crystal  space group  case  theory  remark  result  experiment
Hf2Si3  P-4m2  -  r²SCAN  -  volumetric mass density 8.30 g cm⁻³; energy relative to competing phases 310 meV per atom; atomisation energy per atom 5.72 eV/atom; DOS at EF 0.36 per eV per atom  -
V4Ga3CuO16  P2/m  -  r2SCAN+U  -  net spin moment 0.00 μB/atom  -
SnO  Cmcm  (010) surface  r2SCAN+rVV10  -  IP 5.11 eV  SnO (P4/nmm): ionisation energy 4.65 eV (film, p-type, measured in air, photoelectron spectroscopy in air)
Rb3Pd9Ge4Si2  Cm  -  r²SCAN  -  shear modulus G 36 GPa; Young's modulus E 95 GPa  -
SrKSiTe3  P21/c  -  HSE06  -  calculated bandgap 2.67 eV  -
Ni7Eu3B2  R-3m  -  r²SCAN  -  maximum local magnetic moment 6.78 μ_B; magnetization 1.48 T; absolute spin polarisation at the Fermi level 50 %; energy of the lowest non-ferromagnetic order relative to the ferromagnetic state 8 meV per magnetic atom  -
PtCuKS3  Cmcm  -  HSE06  -  calculated bandgap 0.00 eV  -
Sc3AsTe2  C2/m  -  r²SCAN  -  net spin moment 0.00 μB/atom  -
IrSnBr5  C2/m  (041) face  r²SCAN  perhaps lowered by a distortion  specific surface energy 0.02 J/m²  -
Ti3Sr4GeO12  P4/m  (112) face  r²SCAN  -  specific surface energy 1.57 J/m²  -
Os2TaZr  Fm-3m  (111) face  r²SCAN  -  work function 3.14 eV  -
MoSn30KSe32  P1  -  HSE06  -  calculated bandgap 0.99 eV  -